Computed values

RPA@r2SCAN gives Nb2WMo [P4/mmm] a formation energy per atom of -0.07 eV per atom.